DFT results

r²SCAN run on Ba2ScO3 [Immm], -0.75% uniaxial strain along [001] finished: longest center-to-vertex distance in the Ba coordination polyhedron = 2.849 angstrom, mean strain normal to the load axis = 0.233 %
DD-r2SCANH+SOC run on Mg3HgS4 [P-43m] finished: theoretical Eg = 3.66 eV
r²SCAN run on YAu5 [F-43m] finished: density of states within about 0.2 eV of the Fermi energy = 0.525 states/eV per atom
HISS run on C [Fd-3m], +3.38% shear strain between [001] and [110] (remark: without LO-TO splitting) finished: maximum zone-center phonon frequency (no LO-TO splitting) = 1473 cm-1; vs measured: unstrained C (diamond, Fd-3m): highest zone-centre phonon = 1332 cm⁻¹ (single crystal, Raman)
mBEEF run on MgPb4S5 [R3m] finished: enthalpy of formation = -0.64 eV atom⁻¹
PBEsol+D3(BJ) run on Li2BeSiTe4 [I-4], at 2 GPa finished: V/N = 24.3 Å³/atom
DD-r2SCANH run on Hf2Sn2PtS10 [P-3m1] finished: theoretical Eg (direct) = 2.422 eV
r²SCAN run on Na3Ta2BiO9 [P-3m1] finished: me* = 0.46 m0
r²SCAN run on Al3BP4 [Amm2] finished: theoretical Eg (direct) = 1.272 eV
HSE run on Ti4Cr [I4/m], -3% biaxial strain in the (001) plane finished: theoretical Eg = 0.00 eV
r2SCAN+rVV10 run on HfWS2Te2 [P-6m2] finished: enthalpy of formation = -0.87 eV atom⁻¹
PET-OMAD-S (machine-learned potential) run on AgTlSSe [I212121] finished: enthalpy of formation = -0.15 eV atom⁻¹
DD-r2SCANH run on ScIn2GaN4 [C2/m] finished: theoretical Eg (direct) = 2.352 eV
GGA-PBEsol run on Cu2CdSiO4 [C2/m] finished: Debye temperature from elastic constants = 427.9 K
LDA run on CaLa2CrO6 [R-3] finished: magnetization M = 0.20 μ_B/atom
BLYP+D3 run on BaInP [P3m1] finished: enthalpy of formation = -0.93 eV atom⁻¹
GGA-PBEsol run on CdSn3TeSSe2 [Amm2] finished: V/N = 26.4 Å³/atom
GGA-PBEsol run on TaAu5 [C2/m], at 3 GPa finished: lowest optical-branch frequency at the BZ center (negative for an imaginary mode) = 47.00 cm-1
MACE-MPA-0 (machine-learned potential) run on Y2O2Te [P-3m1] finished: enthalpy of formation = -2.97 eV atom⁻¹
HSE12 run on Au5SiP [P4/mmm] finished: V/N = 17.7 Å³/atom
r²SCAN run on MoNb3C2N2 [P4/mmm] finished: density of states within about 0.2 eV of the Fermi energy = 0.427 states/eV per atom
SCAN+rVV10 run on CdPbS2 [R3m] finished: theoretical Eg (direct) = 1.530 eV
r²SCAN run on antiperovskite Ca3SnO [Pm-3m], -4.5% uniaxial strain along [111] finished: strain energy Es = 19.36 meV atom⁻¹, uniaxial stress σ (positive in tension) = -6.254 GPa
LDA+SOC run on BaRhGeSi2 [I4mm] finished: density of states within about 0.2 eV of the Fermi energy = 0.388 states/eV per atom